Computed values

compound	symmetry	method	result	observed
Cl4 Cs1 Fe1 K1	P2_1, #4	r2SCAN+U+rVV10	ΔHf -1.83 eV per atom	-
Co1 Ni3	P4/nmm, #129	r2SCAN	net magnetization 1.10 T; spin polarization ratio at the Fermi level -73 %	Co1 Ni3 (Fm-3m): saturation moment per atom = 0.9 μB (extrapolated to 0 K and infinite field, magnetic induction)
SrTiO3 (strontium titanate)	R-3, #148	r2SCAN	Ti–O nearest-neighbor distance 1.89 Å; Sr–O nearest-neighbor distance 2.42 Å	-
Zr8Co2Ru	C2/m	r2SCAN	average Bader volume of Zr 17.8 Å^3; average Bader volume of Co 22.2 Å^3; average Bader volume of Ru 29.7 Å^3	-
Ca2CuRh3O8	Cm	r2SCAN	ΔHf -1.56 eV per atom	-
Ba8 Cu1 Ga2	C2/m, #12	r2SCAN	Ga 4p PDOS per atom integrated over occupied states 3.5; mean energy of the filled gallium 4p states measured from the Fermi level -0.78 eV	-
Ga4 La1 Ni1 Ru2	R-3m, #166	r2SCAN	real part of the dielectric function at 633 nm -0.38; Im(ε) at 633 nm 15	-
Ag(HF2)2	Fddd	r2SCAN+rVV10	a-axis hole effective mass 6.0 m0; hole eff. mass (c direction) 17 m0; mh* along b 20 m0	-
Co1 F6 Li4	Cmcm, #63	r2SCAN+U	fully spin-polarised energy range at the top of the valence band 1.02 eV; energy separation between the spin-up and spin-down conduction band minima 1.55 eV	-
Ba3 Mn1 O8 Ti2	P-3m1, #164	r2SCAN+U shifted to the HSE06 gap	n(0) 1.96; ε∞ 3.85; RI at 589 nm 2.00; long-wavelength birefringence 0.087; double refraction for 589 nm light 0.092; reciprocal dispersive power 33	-
CaNiSi2	P63/mmc	r2SCAN	plasma energy ħω_p 4.92 eV; RMS Fermi velocity 7.33 ×10⁵ m/s; ρλ 15.1 ×10⁻¹⁶ Ω m²; min. plasma freq. 4.81 eV; highest plasma frequency ωp in any direction 5.13 eV; resistivity × MFP along the best axis 13.1 ×10⁻¹⁶ Ω m²	-
Li2Tl3Br5	Immm	r2SCAN+rVV10	theoretical bandgap 2.94 eV	-
C1 Ta4 Te5	C2/m, #12	r2SCAN	Ta–C nearest-neighbor distance 2.08 Å; Ta–Te nearest-neighbor distance 2.76 Å	-
Zr4TiGa3	Pmm2	r2SCAN	theoretical bandgap 0.00 eV	-
Zr4InGeC2	P-6m2	r2SCAN	unscreened intraband plasma energy 3.84 eV; minimum unscreened plasma energy over polarizations 2.66 eV; lowest bulk plasmon energy 16.46 eV; fraction of incident sunlight absorbed by an opaque specimen 47 %; T_vis of a 10 nm film 27 %; width of the hyperbolic frequency range 0.00 eV	-
Nb1 Rh1	P2/m, #10	r2SCAN	maximum ρλ over the transport axes 12.6 ×10⁻¹⁶ Ω m²	-